Relaxed structures from a DFT study of the reaction Si-O + H2 → Si-H + H-O of one molecule with one Si-O bond in amorphous SiOₓ with x = 1.75 (modelled as Si40O70)

They can include metastable forms, forms that only their symmetry keeps from distorting, and reference structures, such as a clean host or a free molecule. Many lattices were held, and may come from another functional. Learned potentials proposed many of the starting structures, and made any amorphous part.

A cell of the film after the reaction (2 H, 70 O and 40 Si atoms), relaxed in r2SCAN+rVV10:
112
Lattice="11.6519 -0.2501 0.1872 -0.25 11.7529 0.1363 0.1864 0.1357 11.909" pbc="T T T"
O 11.287 2.759 0.48
H 10.725 9.208 0.594
O 8.027 3.743 0.838
Si 6.421 8.572 0.772
Si 11.268 4.258 1.145
O 2.375 6.926 1.08
O 7.943 8.563 1.428
Si 2.8 1.529 1.583
O 1.267 1.004 1.837
Si 9.093 4.551 1.771
O 8.687 6.108 2.004
O 5.437 8.27 2.024
O 2.992 3.017 2.216
O 0.34 4.58 2.416
Si 8.697 7.631 2.543
Si 2.217 7.742 2.489
O 1.096 8.936 2.495
O 4.091 10.375 2.474
O 10.187 8.202 2.742
Si 4.181 0.137 2.864
Si 4.222 8.826 2.953
Si 0.224 0.689 3.053
O 5.636 0.848 3.061
O 9.134 3.744 3.176
O 11.083 10.666 3.241
O 10.674 1.519 3.25
Si 11.363 9.076 3.429
O 1.679 6.647 3.566
O 8.152 1.357 3.691
Si 3.025 3.718 3.68
Si 1.197 5.093 3.693
O 4.428 4.54 3.794
Si 9.429 2.334 3.895
O 7.959 7.717 3.974
Si 6.628 1.374 4.217
O 3.464 -0.007 4.337
O 0.981 0.852 4.484
O 4.595 8.722 4.532
O 6.771 5.447 4.565
O 6.281 2.875 4.697
O 3.027 2.533 4.803
Si 5.641 4.331 4.85
O 11.444 8.697 5.002
Si 2.474 1.021 5.117
O 0.288 5.06 5.06
Si 7.201 6.899 5.157
O 9.662 2.745 5.442
O 6.514 0.405 5.504
Si 5.332 8.097 5.843
O 5.029 4.533 6.338
O 2.495 5.38 6.307
O 8.216 6.656 6.415
Si 0.903 5.612 6.471
Si 11.196 8.197 6.528
O 4.359 7.084 6.647
O 0.512 7.168 6.687
O 5.647 9.273 6.914
Si 7.149 0.379 7.002
O 8.646 0.987 7.016
Si 9.509 2.347 6.993
Si 3.952 5.56 6.973
Si 9.071 7.736 7.32
O 8.244 9.156 7.322
Si 2.354 0.979 7.411
O 11.551 9.448 7.508
O 10.981 2.109 7.617
O 1.992 2.564 7.629
O 0.419 4.714 7.732
Si 6.88 9.922 7.748
O 8.741 3.459 7.905
O 6.218 1.3 7.971
O 1.128 0.159 8.057
Si 0.568 3.144 8.129
O 3.712 0.54 8.166
O 3.887 5.26 8.541
Si 11.465 10.517 8.711
Si 4.987 1.083 8.992
O 9.973 11.16 8.952
Si 8.807 3.963 9.444
O 6.624 9.775 9.361
O 9.538 5.397 9.5
Si 9.188 6.983 9.547
O 4.611 2.469 9.698
O 0.54 2.872 9.723
O 0.182 10.099 9.934
O 5.415 0.018 10.147
Si 3.858 5.767 10.059
O 8.037 0.189 10.248
O 7.36 4.02 10.175
O 7.696 7.11 10.172
O 2.486 6.539 10.339
O 5.071 6.82 10.277
O 9.674 2.965 10.354
Si 9.351 11.476 10.424
O 10.285 7.678 10.505
Si 6.508 10.909 10.527
Si 11.004 2.3 10.962
O 10.593 0.731 11.089
O 3.86 4.501 11.073
O 9.257 10.022 11.146
Si 4.369 2.973 11.207
Si 6.422 6.98 11.16
Si 11.261 8.788 11.207
O 0.942 8.241 11.43
Si 1.637 6.849 11.664
Si 6.963 4.113 11.759
O 3.336 1.939 11.922
O 0.571 5.654 11.873
O 5.782 3.034 12.029
O 6.437 10.178 11.976
O 6.482 5.626 12.062
H 8.979 9.883 12.067

A cell of the film with the gas or its products, at a minimum along the reaction's path (2 H, 70 O and 40 Si atoms), relaxed in r2SCAN+rVV10:
112
Lattice="11.7108 -0.0934 -0.024 -0.0935 11.9076 -0.0671 -0.0239 -0.0672 11.7924" pbc="T T T"
Si 10.577 4.616 0.002
O 1.167 8.34 0.008
O 2.152 5.843 0.235
Si 7.902 5.914 0.164
O 11.24 6.101 0.161
O 0.202 1.208 0.408
O 4.143 4.104 0.412
O 9.022 4.769 0.429
Si 8.377 0.224 0.517
Si 5.752 3.898 0.519
O 6.46 5.346 0.595
O 10.62 9.96 0.715
O 6.864 11.41 0.83
Si 6.295 9.882 0.855
O 11.347 3.612 0.978
O 8.253 7.238 0.997
Si 0.338 2.356 1.528
O 4.82 9.834 1.54
O 1.929 2.566 1.756
O 8.961 0.91 1.869
O 5.994 3.146 1.942
Si 7.743 8.42 1.975
Si 10.499 9.768 2.327
O 2.672 8.59 2.591
O 9.057 9.101 2.642
O 11.248 1.798 2.846
O -0.002 8.915 2.821
Si 3.861 9.688 2.821
Si 9.995 0.796 3.125
Si 2.829 2.983 3.051
O 3.16 11.126 3.1
O 10.515 11.193 3.107
O 6.849 7.774 3.159
Si 5.105 3.514 3.269
O 2.115 4.359 3.519
Si 1.335 8.34 3.509
O 5.164 5.124 3.558
O 1.1 6.768 3.851
O 2.657 1.715 4.07
O 4.802 9.24 4.074
Si 3.326 0.285 4.387
O 9.194 1.202 4.482
Si 5.932 8.115 4.453
O 5.727 2.833 4.611
Si 1.892 5.546 4.572
O 4.901 0.411 4.745
Si 4.9 6.068 4.868
O 1.603 9.152 4.863
O 3.291 6.174 5.102
Si 5.864 1.481 5.513
O 6.942 8.715 5.588
O 2.383 11.616 5.558
Si 8.151 0.874 5.703
H 0.172 1.562 5.703
O 1.118 4.803 5.787
O 8.108 11.15 5.771
Si 2.009 10.134 6.051
O 5.509 5.333 6.164
H 11.681 1.114 6.301
Si 7.225 10.015 6.51
O 3.312 9.508 6.796
O 5.773 10.664 6.816
O 5.233 1.678 7.027
O 0.748 10.259 7.044
O 8.605 1.611 7.108
O 7.192 3.807 7.434
Si 0.955 4.436 7.357
Si 6.277 5.127 7.542
O 0.877 7.664 7.498
O 11.137 3.884 7.603
Si 4.476 10.205 7.662
O 1.819 3.166 7.925
O 7.188 6.431 7.853
O 7.956 9.655 7.896
Si 0.348 9.093 8.08
Si 8.23 2.791 8.205
O 10.473 8.99 8.222
O 3.905 11.576 8.302
Si 1.505 6.429 8.354
Si 4.765 1.094 8.474
O 3.13 6.579 8.478
O 9.638 5.741 8.57
Si 10.037 4.166 8.748
O 5.211 4.944 8.748
O 4.986 9.14 8.741
Si 8.369 6.684 8.946
Si 8.996 8.886 8.864
O 3.748 2.092 9.217
Si 2.19 2.478 9.352
O 1.139 9.381 9.443
O 6.038 0.9 9.465
Si 4.16 5.88 9.548
O 1.294 1.186 9.768
O 0.88 6.532 9.847
Si 7.093 1.968 10.109
O 10.632 3.986 10.265
O 4.929 7.085 10.327
Si 4.81 8.693 10.273
O 10.896 11.367 10.322
O 7.828 6.181 10.386
O 9.025 9.541 10.351
O 2.056 3.565 10.556
O 3.386 9.199 10.828
Si 0.648 0.262 10.938
Si 1.805 9.468 10.901
O 6.271 3.046 11.016
O 6.025 9.319 11.12
O 8.108 1.263 11.153
Si 3.041 4.705 11.192
Si 9.795 10.624 11.287
O 1.559 10.992 11.402
Si 0.919 6.706 11.453

A cell of the film after the reaction (2 H, 70 O and 40 Si atoms), relaxed in r2SCAN+rVV10:
112
Lattice="11.7108 -0.0934 -0.024 -0.0935 11.9076 -0.0671 -0.0239 -0.0672 11.7924" pbc="T T T"
Si 10.595 4.725 -0.028
O 11.227 6.228 0.091
O 2.114 5.929 0.175
Si 7.884 5.934 0.203
O 0.176 1.293 0.361
O 4.119 4.223 0.389
Si 8.327 0.314 0.546
Si 5.716 3.965 0.526
O 9.056 4.841 0.464
O 6.471 5.378 0.725
O 10.594 10.008 0.705
Si 6.273 9.914 0.824
O 6.832 11.447 0.826
O 11.424 3.73 0.912
O 8.251 7.32 0.926
O 4.762 9.861 1.428
Si 0.344 2.444 1.477
O 1.935 2.588 1.752
O 8.87 1.034 1.899
O 5.93 3.143 1.914
Si 7.752 8.467 1.958
Si 10.492 9.86 2.329
O 2.654 8.674 2.629
O 9.062 9.155 2.63
O 11.214 1.914 2.778
Si 3.874 9.747 2.762
O 0.015 9.075 2.901
Si 9.969 0.92 3.097
Si 2.82 3.028 3.052
O 3.211 11.199 3.062
O 10.464 11.309 3.061
O 6.918 7.767 3.158
Si 5.094 3.547 3.264
O 2.096 4.415 3.481
O 5.174 5.16 3.537
Si 1.336 8.432 3.575
O 1.071 6.845 3.829
O 4.902 9.3 3.938
O 2.68 1.759 4.081
Si 3.355 0.326 4.377
Si 5.977 8.172 4.421
O 9.241 1.353 4.487
Si 1.877 5.615 4.524
O 5.751 2.849 4.582
O 4.93 0.42 4.768
Si 4.897 6.125 4.83
O 3.284 6.251 5.031
O 1.661 9.14 4.988
Si 5.899 1.509 5.498
O 6.981 8.817 5.549
O 2.421 11.612 5.53
Si 8.204 0.936 5.684
O 1.103 4.872 5.737
O 8.315 11.21 5.697
O 5.464 5.353 6.125
Si 2.352 10.091 6.078
O 3.858 9.549 6.438
Si 7.485 10.052 6.468
O 5.275 1.729 7.011
O 11.337 10.08 7.007
H 10.385 10.248 6.966
O 6.164 10.801 7.013
O 8.595 1.657 7.115
Si 0.919 4.545 7.311
O 7.168 3.864 7.429
O 0.87 7.796 7.441
H 1.75 10.207 7.367
Si 6.199 5.146 7.519
O 11.089 4.038 7.562
Si 4.765 10.231 7.585
O 8.434 9.588 7.694
O 1.757 3.266 7.897
O 7.035 6.491 7.877
Si 0.136 9.088 8.133
Si 8.205 2.844 8.204
O 4.021 11.537 8.187
Si 1.499 6.54 8.271
Si 4.76 1.111 8.428
O 3.126 6.678 8.399
O 9.474 5.79 8.546
Si 9.987 4.253 8.722
O 5.11 4.938 8.702
O 5.124 9.123 8.68
O 10.532 8.5 8.896
Si 8.192 6.681 9.001
Si 8.958 8.821 9.041
O 3.652 2.045 9.112
Si 2.131 2.528 9.296
O 1.154 9.603 9.284
O 5.98 0.985 9.492
Si 4.103 5.933 9.493
O 1.182 1.269 9.693
O 0.892 6.6 9.77
Si 7.047 2.05 10.114
O 10.61 4.099 10.231
Si 4.824 8.73 10.212
O 4.883 7.117 10.297
O 10.835 11.415 10.317
O 7.692 6.07 10.408
O 8.822 9.726 10.386
O 2.063 3.588 10.533
O 3.393 9.315 10.657
Si 1.81 9.595 10.754
Si 0.595 0.336 10.887
O 6.24 3.161 10.996
O 6.031 9.328 11.092
O 8.043 1.342 11.174
Si 3.002 4.776 11.15
Si 9.738 10.712 11.315
O 1.552 11.096 11.322
Si 0.909 6.816 11.368
O 1.159 8.392 11.656

A cell of the film with the gas or its products, at a minimum along the reaction's path (2 H, 70 O and 40 Si atoms), relaxed in r2SCAN+rVV10:
112
Lattice="11.6519 -0.2501 0.1872 -0.25 11.7529 0.1363 0.1864 0.1357 11.909" pbc="T T T"
O 5.428 3.013 0.206
O 11.465 2.765 0.551
Si 6.4 8.512 0.739
O 7.91 3.693 0.991
O 2.251 7.079 1.047
Si 11.252 4.252 1.19
O 7.91 8.427 1.329
Si 2.794 1.539 1.612
Si 9.07 4.475 1.834
O 1.303 0.94 1.939
O 8.732 6.045 2.029
O 5.41 8.23 2
O 2.953 3.019 2.271
O 0.34 4.676 2.436
Si 8.72 7.603 2.451
Si 2.211 7.835 2.496
O 10.193 8.254 2.507
O 1.108 9.035 2.531
O 4.185 10.429 2.46
Si 4.25 0.187 2.863
Si 4.246 8.873 2.933
O 5.692 0.916 3.102
Si 0.254 0.653 3.159
O 9.176 3.735 3.274
O 11.034 10.662 3.342
O 10.744 1.53 3.356
Si 11.301 9.062 3.362
O 1.741 6.699 3.561
Si 2.997 3.723 3.734
Si 1.215 5.161 3.703
O 8.202 1.379 3.799
O 4.411 4.52 3.854
O 8.02 7.734 3.906
Si 9.493 2.335 4.001
O 3.533 0.032 4.334
Si 6.665 1.426 4.283
O 4.609 8.779 4.516
O 1.023 0.766 4.592
O 6.729 5.5 4.551
O 6.308 2.922 4.777
O 2.972 2.548 4.869
Si 5.633 4.369 4.907
O 11.269 8.439 4.853
O 0.277 5.143 5.049
Si 7.22 6.955 5.085
Si 2.532 0.997 5.175
O 9.753 2.734 5.549
O 6.54 0.457 5.571
Si 5.366 8.16 5.818
O 2.511 5.464 6.244
O 8.238 6.7 6.333
O 5.029 4.602 6.404
Si 11.181 8.195 6.446
Si 0.916 5.648 6.46
O 4.396 7.152 6.638
O 0.493 7.193 6.725
O 5.683 9.322 6.908
O -0.023 9.881 6.903
Si 7.232 0.414 7.042
O 8.794 0.857 7.021
Si 3.934 5.652 6.983
Si 9.636 2.233 7.074
Si 9.064 7.749 7.289
O 8.27 9.19 7.342
Si 2.568 0.902 7.492
O 11.122 2.011 7.683
O 2.11 2.464 7.725
O 0.507 4.664 7.683
Si 6.901 9.953 7.773
O 6.424 1.458 8.01
O 8.833 3.259 8.044
Si 0.693 3.116 8.149
O 3.981 0.555 8.214
Si 0.044 10.595 8.347
O 1.215 11.69 8.318
O 3.709 5.42 8.553
Si 5.215 1.198 9.055
O 10.307 11.035 9.059
Si 8.974 6.876 9.438
O 0.338 9.415 9.417
O 6.668 9.788 9.386
O 9.404 5.321 9.499
Si 8.834 3.821 9.559
O 4.647 2.529 9.748
O 0.659 2.998 9.757
O 7.431 7.012 9.922
Si 3.616 5.872 10.094
O 5.824 0.228 10.214
O 7.386 3.784 10.289
O 2.259 6.713 10.372
O 4.847 6.873 10.397
O 9.792 2.975 10.529
O 9.964 7.628 10.47
Si 6.727 10.871 10.606
Si 9.835 11.283 10.61
O 8.228 11.522 10.645
Si 11.088 8.703 10.873
H 3.045 9.778 10.905
Si 11.183 2.337 11.023
O 3.623 4.541 11.031
O 10.914 0.755 11.113
Si 6.304 6.969 11.094
Si 4.248 3.054 11.223
O 10.296 9.985 11.471
H 3.377 10.074 11.505
Si 1.414 6.98 11.724
O 0.484 8.296 11.697
Si 6.914 4.072 11.828
O 3.242 1.984 11.934
O 0.442 5.708 11.899
O 6.5 5.62 11.975
O 6.403 10.133 12.002

A cell of the film after the reaction (2 H, 70 O and 40 Si atoms), relaxed in r2SCAN+rVV10:
112
Lattice="11.6519 -0.2501 0.1872 -0.25 11.7529 0.1363 0.1864 0.1357 11.909" pbc="T T T"
O 5.455 3.1 0.143
O 11.365 2.865 0.45
Si 6.178 8.662 0.451
O 7.904 3.826 0.908
O 2.26 7.257 0.998
H 4.816 8.61 1.001
Si 11.205 4.331 1.135
O 7.397 8.386 1.481
Si 2.861 1.426 1.564
Si 9.031 4.607 1.794
O 1.325 0.935 1.875
O 8.641 6.155 2.037
O 3.084 2.88 2.269
O 0.321 4.56 2.371
O 9.874 8.498 2.373
O 0.875 9.048 2.393
H 4.986 6.836 2.466
Si 8.461 7.703 2.467
Si 2.036 7.915 2.486
O 4.387 10.212 2.753
Si 4.317 0.044 2.863
O 5.711 0.88 3.023
Si 0.242 0.719 3.084
O 5.156 7.544 3.1
O 9.149 3.818 3.205
Si 11.083 9.152 3.229
O 10.764 1.63 3.275
O 10.946 10.765 3.27
O 1.554 6.688 3.431
Si 4.037 8.727 3.371
Si 1.194 5.11 3.6
O 8.212 1.446 3.695
Si 3.018 3.704 3.664
O 4.406 4.543 3.803
Si 9.494 2.414 3.913
O 7.938 7.79 3.993
Si 6.678 1.44 4.19
O 3.53 0.077 4.3
O 1.017 0.807 4.516
O 6.674 5.526 4.618
O 6.274 2.922 4.7
O 11.07 8.465 4.692
O 2.942 2.602 4.867
Si 5.597 4.364 4.895
O 0.31 5.063 4.976
O 4.139 8.827 4.999
Si 2.515 1.038 5.125
Si 7.066 7.022 5.128
O 6.587 0.453 5.467
O 9.739 2.802 5.465
Si 5.225 8.176 6.038
O 2.543 5.614 6.133
Si 0.936 5.706 6.332
Si 11.107 8.23 6.287
O 4.947 4.529 6.383
O 8.092 6.771 6.386
O 0.454 7.242 6.512
O -0.055 9.923 6.714
Si 7.231 0.485 6.957
O 8.787 0.948 6.965
Si 9.611 2.335 6.998
Si 3.896 5.589 7.023
O 4.505 7.075 6.987
O 5.664 9.355 7.059
Si 9.039 7.81 7.222
O 8.308 9.286 7.246
Si 2.543 0.916 7.435
O 11.089 2.136 7.633
O 0.561 4.76 7.588
O 2.062 2.464 7.694
Si 6.957 10.034 7.744
O 6.377 1.566 7.848
O 8.783 3.373 7.935
Si 0.688 3.218 8.077
O 3.963 0.618 8.164
Si 0.015 10.59 8.182
O 1.241 11.626 8.226
O 3.51 5.219 8.539
Si 5.215 1.295 8.943
O 10.327 11.113 8.9
O 0.193 9.349 9.212
O 9.479 5.365 9.442
Si 8.996 6.91 9.36
O 6.859 9.888 9.366
Si 8.82 3.894 9.466
O 4.652 2.6 9.693
O 0.638 3.196 9.688
O 7.412 6.959 9.711
Si 3.553 5.807 10.041
O 5.896 0.337 10.067
O 7.377 3.92 10.206
O 4.836 6.78 10.183
O 8.572 0.011 10.374
O 9.731 2.954 10.396
O 2.26 6.731 10.351
O 9.86 7.669 10.503
Si 6.854 11.057 10.496
Si 9.904 11.402 10.455
Si 11.032 8.745 10.76
Si 11.164 2.431 10.907
Si 6.284 7.018 10.871
O 11.051 0.827 10.951
O 3.57 4.533 11.06
Si 4.263 3.066 11.193
O 10.293 10.078 11.317
O 0.489 8.398 11.559
Si 6.907 4.197 11.748
Si 1.42 7.088 11.681
O 3.327 1.928 11.898
O 0.443 5.836 11.939
O 6.479 5.752 11.895
O 6.559 10.344 11.895
